Simulation summary

Within HSE06, a slab cut parallel to the (100) plane of In8Al (around 10 angstroms thick, outermost indium swapped out for lead) (remark: doubtful) is found to have a DOS near EF (about ±0.2 eV) of 0.424 states/eV per atom. The (110) surface of Ru2NiAl2 [I4mm] (6.2 Å film) was studied in HSE12, where its DOS near EF (about ±0.2 eV) equals 0.322 states/eV per atom. Within LDA, the (10-10) surface plane of Ti6SnSb2 [P-62m] (6.2 Å thick) is found to have a DOS near EF (about ±0.2 eV) of 1.771 states/eV per atom. The (100) surface plane of chromium diphosphide [C2/m] (3.5 Å thick) was studied in GGA-PBEsol, where its DOS near EF (about ±0.2 eV) equals 0.716 states/eV per atom.